Computed values

compound	space group	theory	remark	formation enthalpy [eV atom⁻¹]
Ru2PdNi3GeSi2	Amm2	r²SCAN	-	-0.4
VScO3	Pnma	GAM	doubtful: it includes the strain energy of another functional's geometry	-2.4
CaMg2PBi	P3m1	PBEsol	-	-0.7
MoVC	P3m1	r²SCAN	-	-0.4
SnPb4S4Se	Cm	HSE06	-	-0.5
ScTiSi	P4/nmm	vdW-DF-cx	-	-0.7
Ti3Ir2NiSi3	P-62m	LDA	-	-0.9
Pb3Fe2V	Cmmm	r²SCAN	-	0.3
Sn2Mg2GeO8	C2	MS2	doubtful: it includes the strain energy of another functional's geometry	-2.0
MgCdSn8Te10	P4/m	revTPSS	doubtful: it includes the strain energy of another functional's geometry	-0.4
V8Ir	I4/mmm	PET-OMat-S (machine-learned potential)	-	-0.2
Mn2CoZn	P4mm	MACE-MPA-0 (machine-learned potential)	-	0.0